Simulation summary

## the coincidence interface of CoAl(110) with Si-terminated 3C-SiC(111), matched at 8:11 surface cells, rotated by 12.4°, SiC strained by 3.1% and -3.3%
RPBE results
remark: the same calculation in r2SCAN missed its lab check; an idealized interface; the interface was relaxed in a higher electronic state; its electronic or magnetic state is unsure
interfacial work of adhesion: 3.05 J/m^2

## bare Cu(111) surface, tetrakis(dimethylamido)zirconium adsorbed on a full inhibitor layer of acetic acid (bound by AcOH → C2H3O2* + ½ H2; 6.7 per nm²), less one molecule per cell,, supercell area of 1.48 nm²
r2SCAN+rVV10 results
remark: not checked against measurements
ΔE_ads for the molecularly adsorbed state (negative = stable): -0.91 eV

## intrinsic stacking fault parallel to (111) in randomly alloyed cubic (zinc-blende) Cd₀.₇₅Mg₀.₂₅Te, solute atoms not allowed to segregate
HSE06 on r2SCAN geometries results
remark: the same calculation in r2SCAN missed its lab check
stacking fault energy: 6.0 mJ/m²

## a-InGaZnO₄ model prepared by cooling at 3 K/ps, O atom (bonded to 1 Ga and 2 Zn; 2.15 Å from the defect) at an O vacancy holding two H (charge +2; as one H on metal and a hydroxyl; the missing O was bonded to 2 In, 1 Ga and 1 Zn; nearest metals Ga at 1.9 Å, Zn at 2.1 Å, In at 2.3 Å, In at 2.5 Å and Zn at 3.3 Å)
LAK on r2SCAN geometries results
remark: such values missed their lab check; a learned potential made the glass
nuclear quadrupole coupling constant C_Q of ¹⁷O: 4.48 MHz